According to transition-state theory on rev-vdW-DF2//r2SCAN+rVV10, the reaction O-H* + Hf(MeCp)2Me2 → O-Hf(MeCp)2Me* + CH4 (Hf(MeCp)2Me2 = dimethylbis(methylcyclopentadienyl)hafnium) on TiN(111) ending in a complete oxygen layer at the would-be nitrogen sites, with every third O atom bonded to H (in-plane cell area 1.62 nm², pressure of the gas 10 Pa) (remark: this method missed its lab check on sticking probabilities; a higher saddle may lie on the way) has a lg(r_net / s⁻¹) per site, competing pathways excluded, T = 150 °C of 1.4, a lg(r_net / s⁻¹) per site, competing pathways excluded, T = 250 °C of 0.9, a lg(r_net / s⁻¹) per site, competing pathways excluded, T = 350 °C of 0.5 and a lg(r_net / s⁻¹) per site, competing pathways excluded, T = 450 °C of 0.3.
According to transition-state theory on rev-vdW-DF2//r2SCAN+rVV10, the reaction Hf(NMe2)4 → C8H23HfN4* + H* (by C-H scission; Hf(NMe2)4 = tetrakis(dimethylamido)hafnium) at a full inhibitor layer of butanethiol (bound by BuSH → C4H9S* + ½ H2; 6.1 per nm²) on bare W(110) surface (in-plane cell area 1.48 nm², pressure of the gas 10 Pa) (remark: not checked against measurements; from a constrained structure, not a true saddle; with estimated vibrations) has a k_B T² d ln k/dT for the reaction from the adsorbed state at 250 °C of 7.24 eV, a log10(k/s⁻¹) from the adsorbed state at 250 °C of -61.2 and a log10 of the fraction of impinging molecules that react at 250 °C of -77.4.
According to transition-state theory on optB88-vdW//r2SCAN+rVV10, MoCl5 adsorbed on a-HfO2 with 6.7 F/nm² (in-plane cell area 1.19 nm², pressure of the gas 10 Pa) (remark: not checked against measurements; one patch of a glass that a learned potential made; the slab has a lower form) has a lg θ_eq for molecular adsorption at 250 °C, with no reactions considered of -0.1.
At the transition-state theory on optB88-vdW//r2SCAN+rVV10 level, the reaction O-H* + HfCp(NMe2)3 → O-Hf(NMe2)3* + CpH (HfCp(NMe2)3 = (cyclopentadienyl)tris(dimethylamido)hafnium) on 4H-SiC(0001), with one OH on each top Si atom (0.98 nm² cell, gas at 10 Pa) (remark: r2SCAN+rVV10 missed its lab check on sticking probabilities; on the hexagonally stacked one of this polytype's two terraces; other bonds change too; the saddle may be that of another motion; with estimated vibrations) shows a lg(r_net / s⁻¹) per site, competing pathways excluded, T = 150 °C of -14.7, a lg(r_net / s⁻¹) per site, competing pathways excluded, T = 250 °C of -12.6, a lg(r_net / s⁻¹) per site, competing pathways excluded, T = 350 °C of -11.2 and a lg(r_net / s⁻¹) per site, competing pathways excluded, T = 450 °C of -10.1.
According to HSE06-D3(BJ)//r2SCAN+rVV10, the reaction CCTBA → Co2(CO)5(C6H10)* + CO (CCTBA = dicobalt hexacarbonyl tert-butylacetylene) on amorphous SiO2 with 4.1 OH per nm² (1.45 nm² cell) (remark: r2SCAN+rVV10 missed its lab check on barriers; an approximate top, which may be no true saddle; an unconfirmed saddle; its electronic state is in doubt; one patch of a glass that a learned potential made; the saddle may be that of another motion; the slab has a lower form) has an E_TS relative to the separated reactants of 0.36 eV.
According to HSE06-D3(BJ)//r2SCAN+rVV10, the reaction N-H* + HfCp(NMe2)3 → N-Hf(NMe2)3* + CpH (HfCp(NMe2)3 = (cyclopentadienyl)tris(dimethylamido)hafnium) on amorphous Si3N4 with 4.3 NH2 and 4.3 NH per nm² (1.16 nm² cell) (remark: not checked against measurements; its edge-sharing tetrahedra may be unusually reactive; one patch of a glass that a learned potential made; the slab has a lower form) has an energy of the adsorbed products relative to the separated reactants of -0.83 eV, a reaction energy from the separated reactants to the separated products of -0.39 eV and a ΔE_des (gaseous product) of 0.44 eV.
According to transition-state theory on optB88-vdW//r2SCAN+rVV10, trimethoxy(propyl)silane adsorbed on OH-covered wurtzite CoO(0001) (5.7 bridging OH/nm²) as a model for the native oxide on Co (in-plane cell area 1.40 nm², pressure of the gas 10 Pa) (remark: not checked against measurements; includes a rearrangement of the surface; this method nearly closes the oxide's gap) has a lg θ_eq for molecular adsorption at 250 °C, with no reactions considered of -5.3.
At the transition-state theory on optB88-vdW//r2SCAN+rVV10 level, the reaction [C2H5O]* + Hf(NMe2)4 → NMe2* + [C2H5O]Hf(NMe2)3 (Hf(NMe2)4 = tetrakis(dimethylamido)hafnium) at a full inhibitor layer of ethanol (bound by EtOH → C2H5O* + ½ H2; 4.7 per nm²) on bare Cu(111) surface (in-plane cell area 1.48 nm², pressure of the gas 10 Pa) (remark: not checked against measurements; from a constrained structure, not a true saddle; the top may be a constrained point on the way into the layer; with estimated vibrations) shows a k_B T² d ln k/dT for the reaction from the adsorbed state at 250 °C of 0.70 eV, a log10(k/s⁻¹) from the adsorbed state at 250 °C of 3.2 and a log10 of the fraction of impinging molecules that react at 250 °C of -9.1.
According to r2SCAN+rVV10, the reaction Ge-H* + MoO2Cl2 → Ge-Cl* + MoHO2Cl on Ge(100)-(2×1) with H-Ge-Ge-H surface dimers (one H per dimer atom) (1.28 nm² surface unit cell) has a product-state length of the newly formed Ge–Cl bond of 2.19 Å.
At the transition-state theory on rev-vdW-DF2//r2SCAN+rVV10 level, the reaction NiCp2 → C10H9Ni* + H* (by C-H scission; NiCp2 = bis(cyclopentadienyl)nickel) at a full inhibitor layer of (dimethylamino)trimethylsilane (bound by SiMe3(NMe2) → SiC5H14N* + ½ H2; 1.9 per nm²), less one molecule per cell, on bare Ru(0001) surface (in-plane cell area 1.57 nm², pressure of the gas 10 Pa) (remark: not checked against measurements; a higher saddle may lie on the way; with estimated vibrations) shows a lg(r_net / s⁻¹) per site, competing pathways excluded, T = 150 °C of -1.0, a lg(r_net / s⁻¹) per site, competing pathways excluded, T = 250 °C of 1.7 and a lg(r_net / s⁻¹) per site, competing pathways excluded, T = 350 °C of 3.5.
According to rev-vdW-DF2//r2SCAN+rVV10, the reaction Ru(EtCp)* + H2 → RuH(EtCp)* + H* (with that H on an atom that held the fragment) on amorphous WO3 with 4.1 OH per nm² (a model of tungsten's native oxide), carrying the product of O-H* + Ru(EtCp)(dmpd) → O-Ru(EtCp)* + Hdmpd (1.46 nm² surface unit cell) (remark: not checked against measurements; one patch of a glass that a learned potential made; the adsorbed and transition states count from slightly different forms of the surface; the precursor's own reaction is doubtful; the reference surface relaxed to a lower form) has a transition-state energy relative to the adsorbed state of 1.22 eV.
At the transition-state theory on r2SCAN+rVV10 level, the reaction O-H* + Ru(tmm)(CO)3 → O-Ru(CO)3(tmm·H)* (Ru(tmm)(CO)3 = tricarbonyl(trimethylenemethane)ruthenium) at a full inhibitor layer of pyridine (bound by pyridine → C5H4N* + H*; 2.0 per nm²), less one molecule per cell, on amorphous MoO3 with 4.1 OH/nm² (model of the native oxide on Mo) (in-plane cell area 1.46 nm², pressure of the gas 10 Pa) (remark: not checked against measurements; a structure isn't fully relaxed; from a constrained structure, not a true saddle; one patch of a glass that a learned potential made; with estimated vibrations) shows a k_B T² d ln k/dT for the reaction from the adsorbed state at 250 °C of 0.66 eV, a log10 of the prefactor of the reaction from the adsorbed state in s⁻¹ at 250 °C of 13.2, a log10(k/s⁻¹) from the adsorbed state at 250 °C of 6.8, a base-10 logarithm of the reverse rate coefficient in s⁻¹ at 250 °C of 4.9 and a log10 of the gross forward rate per site in s⁻¹ at 250 °C, not corrected for the reverse reaction of 0.0.